At the HSEsol level, ordered Mg₀.₈Cd₀.₂Te in I-4, No. 82 shows a static relative permittivity of 7.7. According to r²SCAN, InGeTe3 in R-3 has a static relative permittivity of 16.8. At the r²SCAN+U, with HSE06's ε∞ level, SrNi₄O₈ in R-3m, No. 166 shows a static relative permittivity of 10.0. At the r²SCAN+rVV10 level, KHg₂Cl₅ in P2₁/m, No. 11 shows a static relative permittivity of 11.0. Experimentally, Ba2YTaO6 (Fm-3m) has a static permittivity of 37.3 (ceramic, microwave frequency). At the r²SCAN0 level, tetragonal double perovskite Ba₂YTaO₆ shows a static relative permittivity of 31.8. According to r²SCAN+rVV10, LiHgI₃ in Cmc2₁, No. 36 has a static relative permittivity of 10.7. According to HSE, InNbO₄ in P2/c, No. 13 has a static relative permittivity of 19.6. At the r²SCANh level, Ba3Zr2O7 in I4/mmm shows a static relative permittivity of 35.4. According to r²SCAN+U, with PBEsol+U's ε∞, In₃VO₆ in Ia-3, No. 206 has a static relative permittivity of 11.7. At the r²SCANh level, TiSn₂O₄ in P4₂/mbc, No. 135 shows a static relative permittivity of 73.0. At the HSEsol level, ordered Cd₀.₂Zn₀.₈Se in I-4, No. 82 shows a static relative permittivity of 9.1. At the r²SCAN0 level, Lu4Al2O9 in P21/c shows a static relative permittivity of 13.1.